| Formula | Symmetry | Case | Functional | Remark | Result |
|---|---|---|---|---|---|
| tetragonal Al4InRh5 | No. 123 | - | HSE06 | - | mean atomic volume 13.8 Å³/atom |
| trigonal BaCaO6Os | No. 143 | - | MS0 | - | mean atomic volume 13.4 Å³/atom |
| orthorhombic Cu2Ru | No. 71 | - | r2SCAN | - | calculated energy band gap 0.00 eV |
| tetragonal AlIn2Mg | No. 119 | - | MACE-MPA-0 (machine-learned potential) | without LO-TO splitting | maximum zone-center phonon frequency (no LO-TO splitting) 175 cm⁻¹ |
| CaAlGaSe4 | Ama2 | - | r2SCAN | - | density 4.221 g/cm3; avg. NN distance rNN 2.503 Å; a-axis length 10.69 Å; cell length b 10.67 Å; unit-cell edge length c 6.249 Å; ⟨dNN⟩ (Ca site, 8-fold coordination) 3.176 Å |
| cubic AlIrMgZr | No. 216 | lattice fixed to that of MgZrIrIn | PBEsol | - | min. optical phonon freq. at Γ (imag. as negative) 118.5 cm⁻¹ |
| Sr4SeTe3 | Cmmm | - | r2SCAN | - | mean atomic volume 36.0 Å³/atom |
| CsCl-type RuSi | - | +2.25% [110]/[001] shear strain | PET-OMAD-S (machine-learned potential) | without LO-TO splitting | maximum zone-center phonon frequency (no LO-TO splitting) 268 cm⁻¹ |
| TaNiGa | F-43m | -1% biaxial strain in the (001) plane | optB88-vdW | doubtful: the gap is so narrow that the bands may be crossed or inverted | calculated energy band gap 0.13 eV |
| rhombohedral Cd3Mg2SeTe4 | No. 160 | - | vdW-DF2 | - | directionally averaged hole effective mass (harmonic mean) 0.246 m_0 |
| NaLiNb2S4 | P-3m1 | - | PET-OMAD-S (machine-learned potential) | without LO-TO splitting | maximum zone-center phonon frequency (no LO-TO splitting) 399 cm⁻¹ |
| monoclinic In2Sn | No. 12 | - | r2SCAN | - | min. optical phonon freq. at Γ (imag. as negative) 23.22 cm⁻¹ |